Computed values

PET-OMAD-S (machine-learned potential) run on Sc₂Se₃ (#11) finished: incompressibility = 37 GPa
PBEsol0+SOC run on Cd₂Si₂PSb₃ (#5) finished: incompressibility = 63 GPa
PET-OMat-S (machine-learned potential) run on Mg₅Cu₃ (#65) finished: incompressibility = 56 GPa
PBEsol run on Ru4NiPt3P4 (P-43m) finished: incompressibility = 256 GPa